Simulation summary

Within hybrid DFT (HSE06), NiOsSc2 [P4/mmm] is found to have a mean magnitude of the group velocity on the Fermi surface of 5.616 10⁵ m/s, an arithmetic mean of the Voigt and Reuss shear moduli of 71.92 GPa, a Hill-averaged Young's modulus of 183.5 GPa, a C11 of 267.5 GPa, a C12 of 80.24 GPa and a C13 of 74.03 GPa.